Glide on (10-10) with slip vector 1/3[-12-10] in AlN [No. 186] (interlayer gap 1.75 Å at the cut, pre-compressed by 3% along the slip-plane normal, stress held constant and its work counted) was studied in PBEsol on r²SCAN geometries (remark: not checked against measurements), where its unstable SFE with out-of-plane relaxation only equals 2710 mJ/m².
gaseous Fe(CO) (name: carbonyliron) was studied in ωB97M-V//ωB97X-D3(BJ) (remark: not checked against measurements; a ground state's spin is unsure; spin-contaminated; the neutral has a lower form), where its EA (vertical) equals 0.90 eV and its adiabatic electron affinity Eea equals 0.97 eV.
Within HSE06-D3//r²SCAN+rVV10, BuSH adsorbed on Si(111), with one H on each top Si atom (not dissociated, surface concentration 0.87E14 cm-2) (remark: not checked against measurements) is found to have an adsorption energy E_ads (negative = exothermic) of -0.45 eV.
CHNC(CH3)NCH/CoAl(110) with mixed Al/Co termination was studied in RPBE//rev-vdW-DF2 (remark: the same calculation in rev-vdW-DF2 missed its lab check), where its formation energy w.r.t. CH4(g) + NH3(g) + H2(g) equals 6.64 eV.
A primary knock-on hafnium atom in HfO2 (monoclinic baddeleyite structure, axes a < b < c, β = 99°, bonded to 7 O, 192-atom cell at 0 K, kicked about 3° off [100], 33° from pointing at a bonded neighbour, on a line that passes 1.1 Å from the O atom 1.7 Å ahead, one trajectory after a recoil of 14.3 eV) was studied in r2SCAN meta-GGA (remark: not checked against measurements), where its stored energy E_stored of the displacement damage after structural relaxation equals 2.84 eV.
Within r²SCAN+rVV10, one Kr atom in porous organosilicate glass (SiCOH) with two methyl groups to three Si (modelled as Si27C18O45H54) (at one cell's lowest site, centred 2.71 Å from the nearest atom of the undisturbed glass, closest contact Kr to H 3.07 Å, at rest) (remark: the glass is a bond-switching model) is found to have a net charge on the Kr atom by Bader partitioning of 0.01 e, a largest single-atom displacement of the glass network of 0.45 angstrom and a strain energy stored in the glass of 0.01 eV.
the reaction RhCl(CO)2* → RhCl(CO)* + CO* on Rh(111) precovered with 6.0 CH3 per nm² (1.01 nm² cell) was studied in rev-vdW-DF2 (remark: this method missed its lab check on clean surfaces' barriers; the barrier may be too high, as the path starts above the reactants' lowest state; the layer rearranges into a higher form than its reference, and a lower one may exist; the search may have missed a lower arrangement of the layer), where its reaction barrier measured from the adsorbed reactant equals 0.38 eV, its energy of the activated complex relative to the reactant in the gas phase equals -2.75 eV and its change in transition-state energy from the clean surface, with both energies relative to the gas equals 0.54 eV.
The ligand transfer F* + Al(CH3)3 → CH3* + AlF(CH3)2, which hands CH3 to a top Ca atom (originally bonded to 7 F) on CaF2(111) (cell area 1.52 nm²) was studied in r²SCAN+rVV10 (remark: the ligand ends on another atom), where its ZPE correction to the reaction energy (separated reactants → separated products) equals -0.02 eV.
R3c Li0.909Na0.091NbO3 with a 180° domain wall on (11-20) (the Y wall, one random arrangement of 220 sites) was studied in r²SCAN+rVV10 (remark: not checked against measurements), where its domain-wall energy equals 169 mJ/m² and its average activation energy per unit wall area for moving a flat domain wall by one step equals 30 mJ/m².
ZrCp(NMe2)3 adsorbed on hydroxylated hexagonal La2O3(0001), with 10.0 OH per nm² (not dissociated, surface concentration 0.83E14 cm-2) was studied in r²SCAN+rVV10 (remark: not checked against measurements; one of several forms of this termination; the surface is metastable, as it has a lower form), where its adsorption energy E_ads (negative = exothermic) equals -1.33 eV.
L12 LaTl3 [Pm-3m] (r2SCAN structure) was studied in HSE06 + Boltzmann transport with a constant relaxation time (remark: the same calculation in r2SCAN missed its lab check on Hall coefficients for a constant mean free path; the mean Hall coefficient's sign depends on the scattering that is assumed), where its weak-field ordinary Hall coefficient at 295 K equals -3.07 ×10⁻¹⁰ m³/C.
Within ωB97M-V//ωB97X-D3(BJ), the gas-phase dissociation SeCl(OEt)⁻ → SeCl + OEt⁻ (remark: not checked against measurements) is found to have a 0 K dissociation energy of 2.39 eV.
Acetone adsorbed on methylated amorphous SiO2 with 2.8 Si-CH3/nm² and 1.4 OH/nm² (model of SiOCH) (supercell area of 1.45 nm²) was studied in ωB97M-V//r²SCAN+rVV10 (remark: not checked against measurements; one patch of a glass that a learned potential made; the slab may have a lower form), where its non-dissociative adsorption energy (negative if bound) equals -0.84 eV.
the reaction Ti(cyclo[CCHCHCHCHCH])* → Ti* + cyclo[CCHCHCHCHCH]* on Al-terminated γ-TiAl(110) was studied in optB88-vdW//rev-vdW-DF2 (remark: the same calculation in rev-vdW-DF2 missed its lab check; no saddle was found on the path; the top lies below the separated reactants or products), where its energy of the highest point on the proposed path relative to the adsorbed reactant equals 1.58 eV.
the reaction cyclo[CH2CH2CHCHCH]* → CpH* + H* on Al/Rh-terminated RhAl(110) was studied in rev-vdW-DF2 (remark: not checked against measurements), where its reaction energy with each species adsorbed separately equals -0.40 eV.
an isolated pair of neutral O and I atoms (lowest electronic state found, relative to the separate atoms) was studied in scalar-relativistic ωB97M-V (remark: not checked against measurements), where its two-body interaction energy at 1.1 Å separation equals 41.35 eV, its two-body interaction energy at 1.2 Å separation equals 22.91 eV, its two-body interaction energy at 1.3 Å separation equals 11.69 eV, its two-body interaction energy at 1.4 Å separation equals 5.020 eV, its two-body interaction energy at 1.5 Å separation equals 1.177 eV and its two-body interaction energy at 1.6 Å separation equals -0.927 eV.
Within GGA-PBEsol, Cl on O's site in a stack of orthorhombic Hf0.5Zr0.5O2 between W(001) electrodes with 6.0 more O per nm² (1.5 Å from the electrode's outer plane at interface 1, at a site bonded to 1 W + 2 Zr, 7.5×10¹³ per cm²) (remark: one site in one model; the defect moves or rebonds away from this site; only its sign was checked against measurements) is found to have a shift in electron barrier height (positive if the EWF increases) of 0.01 eV.
A Ga atom (bonded to 4 O at 1.83 to 1.90 Å) (the lower in coupling of 2 such) in a-InGaZnO (In:Ga:Zn = 4:2:3) (pristine structure from quench run 3) was studied in HSE06 on r²SCAN geometries (remark: such values missed their lab check; a learned potential made the glass; the sign means little, as η is near 1), where its ⁷¹Ga quadrupole coupling C_Q (eQV_zz/h) equals -8.8 MHz.
Within r²SCAN + spin-orbit coupling, Co4SnSb12 [No. 204] (after r2SCAN structural relaxation) is found to have a specific Sharvin conductance, (001) plane of 0.219 ×10¹⁵ S/m², a specific Sharvin conductance, (110) plane of 0.239 ×10¹⁵ S/m² and a specific Sharvin conductance, (111) plane of 0.245 ×10¹⁵ S/m².
An In atom (bonded to 5 O; to 6 O without the defect; 2.41 Å from the defect) at an O vacancy (charge 0; the missing O was bonded to 3 In and 1 Ga; nearest metals In at 1.7 Å, Ga at 1.8 Å, In at 2.4 Å, In at 2.6 Å and Zn at 3.3 Å) in low-density a-InGaZnO4 (ρ = 5.53 g/cm³) was studied in r2SCAN meta-GGA (remark: such values missed their lab check, which had only other elements; a learned potential made the glass), where its C_Q (e²qQ/h) of ¹¹⁵In equals -201 MHz and its asymmetry ηQ of the quadrupole coupling tensor equals 0.51.
the reaction C2H5* → C2H4* + H* on Ni(111) was studied in RPBE//rev-vdW-DF2 (remark: not checked against measurements), where its reaction energy with each species adsorbed separately equals -0.17 eV.
Within r2SCAN meta-GGA, Y on Si's site in beta-Si3N4 [P63/m] (net spin 2 μB at charge +1 and 1 μB at charge 0) (remark: it has rearranged away from the named sites; one charge would lose its carrier to a band) is found to have a mass-weighted structural difference ΔQ = (Σ mi ΔR_i²)^½ between charge states +1 and 0 of 1.15 amu^½ Å and a maximum atomic displacement between charge states +1 and 0 of 0.14 angstrom.
A Ti atom (bonded to 3 N at 2.05 to 2.14 Å, 1 O at 2.19 Å and 1 Hf at 3.46 Å; in the electrode's outer plane that the polarization points away from) in a stack of TiN(111)/orthorhombic Hf0.5Zr0.5O2/TiN(111) stack was studied in r2SCAN meta-GGA (remark: one small model of the interface; the stack's own moments are left out), where its Bader atomic charge QB(Ti) in the electronic ground state equals 1.28 e.
Within HSE06 hybrid DFT, SrPtIn [Pnma] (r2SCAN structure, axes b < a < c) is found to have a specific Sharvin conductance, (001) plane of 0.301 ×10¹⁵ S/m², a specific Sharvin conductance, (100) plane of 0.339 ×10¹⁵ S/m², a specific Sharvin conductance, (010) plane of 0.505 ×10¹⁵ S/m², a specific Sharvin conductance, (110) plane of 0.490 ×10¹⁵ S/m², a specific Sharvin conductance, (101) plane of 0.325 ×10¹⁵ S/m² and a specific Sharvin conductance, (011) plane of 0.468 ×10¹⁵ S/m².